{"compound": "Sn5Te4S", "space_group": "I4/mmm", "method": "r2SCAN+rVV10", "mean Bader effective charge Q_B of Sn [e]": 0.75, "mean Bader effective charge Q_B of Te [e]": -0.68, "mean Bader effective charge Q_B of S [e]": -1.03}
{"compound": "Ba-Ag-In compound Ba4AgIn", "space_group": "P4/mmm", "method": "DFT (r2SCAN)", "mean Bader effective charge Q_B of Ba [e]": 0.79, "mean Bader effective charge Q_B of Ag [e]": -1.55, "mean Bader effective charge Q_B of In [e]": -1.60}